[LAK on r2SCAN geometries] amorphous In-Ga-Zn oxide (In:Ga:Zn = 3:1:2), Zn atom (bonded to 4 O; 3.55 Å from the defect) at interstitial H (charge +1; as a hydroxyl; nearest metals In at 2.6 Å, In at 2.7 Å, In at 2.8 Å, Ga at 2.8 Å and In at 2.9 Å) (remark: such values missed their lab check; a learned potential made the glass; the sign means little, as η is near 1): quadrupole coupling C_Q of ⁶⁷Zn = 22.8 MHz
[LAK on r2SCAN geometries] InGaZnO4 in the amorphous phase, Zn atom (bonded to 5 O at 1.87 to 2.26 Å), pristine, quenched model 5 (remark: such values missed their lab check; a learned potential made the glass): quadrupole coupling C_Q of ⁶⁷Zn = 28.5 MHz
[HSE06 on r2SCAN geometries] In-Ga-Zn oxide (amorphous, 1:3:6 metal atomic ratio), Zn atom (bonded to 4 O; 3.79 Å from the defect) at an O vacancy (charge 0; the missing O was bonded to 4 Zn; nearest metals Zn at 1.6 Å, Zn at 1.7 Å, Zn at 1.8 Å, Zn at 1.9 Å and Zn at 2.7 Å) (remark: such values missed their lab check; a learned potential made the glass): quadrupole coupling C_Q of ⁶⁷Zn = -18.1 MHz
[HSE06 on r2SCAN geometries] In-Ga-Zn oxide (amorphous, 1:2:1 metal atomic ratio), Zn atom (bonded to 4 O; 3.90 Å from the defect) at an O vacancy holding one H (charge +1; as H on metal; the missing O was bonded to 1 In, 2 Ga and 1 Zn; nearest metals Ga at 1.8 Å, Ga at 2.1 Å, In at 2.2 Å, Zn at 2.4 Å and Zn at 3.6 Å) (remark: such values missed their lab check; a learned potential made the glass): quadrupole coupling C_Q of ⁶⁷Zn = -23.0 MHz
[LAK on r2SCAN geometries] In-Ga-Zn oxide (amorphous, 3:1:1 metal atomic ratio), Zn atom (bonded to 4 O; 3.49 Å from the defect) at an O vacancy (charge +2; the missing O was bonded to 1 In and 3 Zn; nearest metals Zn at 2.2 Å, Zn at 2.6 Å, In at 2.7 Å, Zn at 2.7 Å and Zn at 3.3 Å) (remark: such values missed their lab check; a learned potential made the glass): quadrupole coupling C_Q of ⁶⁷Zn = 38.5 MHz
[r2SCAN meta-GGA] In-Ga-Zn oxide (amorphous, 2:1:3 metal atomic ratio), Zn atom (bonded to 5 O; 2.52 Å from the defect) at interstitial H (charge -1; as a hydroxyl; nearest metals Zn at 2.5 Å, Zn at 2.5 Å, Zn at 2.6 Å, In at 2.7 Å and In at 2.7 Å) (remark: such values missed their lab check; a learned potential made the glass; metals trap two of the electrons, and in HSE06 such forms are almost never as stable as charge +1; includes a lasting rearrangement of the glass): quadrupole coupling C_Q of ⁶⁷Zn = 13.9 MHz, field-gradient asymmetry η = 0.55
[HSE06 on r2SCAN geometries] In-Ga-Zn oxide (amorphous, 1:1:4 metal atomic ratio), Zn atom (bonded to 5 O at 2.06 to 2.18 Å), pristine, quenched model 2 (remark: such values missed their lab check; a learned potential made the glass): quadrupole coupling C_Q of ⁶⁷Zn = -6.4 MHz
[LAK on r2SCAN geometries] In-Ga-Zn oxide (amorphous, 4:2:3 metal atomic ratio), Zn atom (bonded to 3 O; to 4 O without the defect; 2.50 Å from the defect) at interstitial H (charge -1; as a hydroxyl; nearest metals Ga at 2.3 Å, Zn at 2.5 Å, Zn at 2.5 Å, Zn at 2.5 Å and Ga at 2.6 Å) (remark: such values missed their lab check; a learned potential made the glass; it may ionize in a larger cell; metals trap two of the electrons, and in HSE06 such forms are almost never as stable as charge +1; the sign means little, as η is near 1): quadrupole coupling C_Q of ⁶⁷Zn = -13.1 MHz
[LAK on r2SCAN geometries] amorphous In-Ga-Zn oxide (In:Ga:Zn = 1:1:2), Zn atom (bonded to 4 O at 1.91 to 2.04 Å), defect-free, quenched sample 6 (remark: such values missed their lab check; a learned potential made the glass): quadrupole coupling C_Q of ⁶⁷Zn = -18.8 MHz
[LAK on r2SCAN geometries] In-Ga-Zn oxide (amorphous, 2:1:1 metal atomic ratio), Zn atom (bonded to 4 O; 2.42 Å from the defect) at interstitial H (charge -1; as H on metal; nearest metals In at 1.8 Å, In at 2.3 Å, Zn at 2.4 Å, Zn at 3.0 Å and Zn at 3.1 Å) (remark: such values missed their lab check; a learned potential made the glass; usually not the lowest form at this charge): quadrupole coupling C_Q of ⁶⁷Zn = 17.9 MHz
[r2SCAN meta-GGA] amorphous InZnO_x (In/Zn = 1/3), Zn atom (bonded to 4 O at 1.92 to 2.03 Å), pristine, quenched model 4 (remark: such values missed their lab check; a learned potential made the glass): quadrupole coupling C_Q of ⁶⁷Zn = -13.9 MHz, field-gradient asymmetry η = 0.57
[r2SCAN meta-GGA] In-Ga-Zn oxide (amorphous, 2:2:1 metal atomic ratio), Zn atom (bonded to 5 O at 1.93 to 2.21 Å), pristine, quenched model 4 (remark: such values missed their lab check; a learned potential made the glass): quadrupole coupling C_Q of ⁶⁷Zn = -19.2 MHz, field-gradient asymmetry η = 0.21
[r2SCAN meta-GGA] amorphous GaZnO_x (Ga/Zn = 2/1), Zn atom (bonded to 5 O at 1.99 to 2.16 Å), pristine, quenched model 1 (remark: such values missed their lab check; a learned potential made the glass): quadrupole coupling C_Q of ⁶⁷Zn = 17.7 MHz, field-gradient asymmetry η = 0.29
[r2SCAN meta-GGA] In-Ga-Zn oxide (amorphous, 5:1:6 metal atomic ratio), Zn atom (neighbours O at 1.91, 1.94 and 2.01 Å; H at 1.68 Å; nearest metal Zn at 2.91 Å; 1.68 Å from the defect) at interstitial H (charge -1; as H on metal; nearest metals Zn at 1.7 Å, In at 2.0 Å, In at 2.8 Å, In at 3.0 Å and Zn at 3.1 Å) (remark: such values missed their lab check; a learned potential made the glass; usually not the lowest form at this charge): quadrupole coupling C_Q of ⁶⁷Zn = -18.0 MHz, field-gradient asymmetry η = 0.41
[r2SCAN with semicore states] In-Ga-Zn oxide (amorphous, 5:1:3 metal atomic ratio), Zn atom (bonded to 4 O at 1.92 to 2.04 Å), pristine, quenched model 2 (remark: such values missed their lab check; a learned potential made the glass): quadrupole coupling C_Q of ⁶⁷Zn = -17.3 MHz
[r2SCAN meta-GGA] amorphous InZnO_x (In/Zn = 1/2), Zn atom (bonded to 3 O; to 4 O without the defect; 2.28 Å from the defect) at an O vacancy holding one H (charge -1; as H on metal; the missing O was bonded to 1 In and 3 Zn; nearest metals In at 1.9 Å, Zn at 1.9 Å, Zn at 2.3 Å, Zn at 2.4 Å and Zn at 3.6 Å) (remark: such values missed their lab check; a learned potential made the glass; it may ionize in a larger cell; metals trap two of the electrons, and in HSE06 such forms are almost never as stable as charge +1): quadrupole coupling C_Q of ⁶⁷Zn = 22.5 MHz, field-gradient asymmetry η = 0.86
[HSE06 on r2SCAN geometries] amorphous GaZnO_x (Ga/Zn = 1/5), Zn atom (bonded to 4 O; 3.34 Å from the defect) at interstitial H (charge -1; as H on metal; nearest metals Zn at 1.6 Å, Zn at 1.8 Å, Zn at 1.9 Å, Zn at 3.3 Å and Zn at 3.4 Å) (remark: such values missed their lab check; a learned potential made the glass; usually not the lowest form at this charge): quadrupole coupling C_Q of ⁶⁷Zn = 27.1 MHz
[HSE06 on r2SCAN geometries] amorphous GaZnO_x (Ga/Zn = 1/2), Zn atom (bonded to 4 O; 3.91 Å from the defect) at interstitial H (charge -1; as H on metal; nearest metals Zn at 1.7 Å, Zn at 1.7 Å, Zn at 2.8 Å, Ga at 2.8 Å and Zn at 3.1 Å) (remark: such values missed their lab check; a learned potential made the glass; usually not the lowest form at this charge): quadrupole coupling C_Q of ⁶⁷Zn = 28.9 MHz
[HSE06 on r2SCAN geometries] amorphous In-Ga-Zn oxide (In:Ga:Zn = 1:3:2), Zn atom (bonded to 4 O; 2.92 Å from the defect) at interstitial H (charge -1; as a hydroxyl; nearest metals Ga at 2.3 Å, Zn at 2.6 Å, Ga at 2.7 Å, Zn at 2.9 Å and Zn at 3.3 Å) (remark: such values missed their lab check; a learned potential made the glass; metals trap two of the electrons, and in HSE06 such forms are almost never as stable as charge +1): quadrupole coupling C_Q of ⁶⁷Zn = 16.4 MHz
[r2SCAN meta-GGA] amorphous In-Zn oxide (In:Zn = 1:5), Zn atom (bonded to 4 O; 3.50 Å from the defect) at an O vacancy (charge 0; the missing O was bonded to 4 Zn; nearest metals Zn at 1.7 Å, Zn at 1.9 Å, Zn at 2.1 Å, Zn at 2.8 Å and Zn at 2.9 Å) (remark: such values missed their lab check; a learned potential made the glass; it may ionize in a larger cell): quadrupole coupling C_Q of ⁶⁷Zn = -20.4 MHz, field-gradient asymmetry η = 0.48
[HSE06 on r2SCAN geometries] amorphous InZnO_x (In/Zn = 1/1), Zn atom (bonded to 4 O; 2.70 Å from the defect) at interstitial H (charge -1; as H on metal; nearest metals Zn at 1.7 Å, In at 1.8 Å, Zn at 2.7 Å, Zn at 2.8 Å and Zn at 2.8 Å) (remark: such values missed their lab check; a learned potential made the glass; usually not the lowest form at this charge): quadrupole coupling C_Q of ⁶⁷Zn = 24.2 MHz
[HSE06 on r2SCAN geometries] amorphous GaZnO_x (Ga/Zn = 1/1), Zn atom (with a share of the trapped electrons; neighbours O at 2.00, 2.09 and 2.10 Å; nearest metal Zn at 2.50 Å; 4.71 Å from the defect) at interstitial H (charge -1; as a hydroxyl; nearest metals Ga at 2.3 Å, Zn at 2.5 Å, Zn at 2.8 Å, Zn at 2.9 Å and Zn at 3.0 Å) (remark: such values missed their lab check; a learned potential made the glass; metals trap two of the electrons, and in HSE06 such forms are almost never as stable as charge +1; includes a lasting rearrangement of the glass): quadrupole coupling C_Q of ⁶⁷Zn = 20.3 MHz, field-gradient asymmetry η = 0.80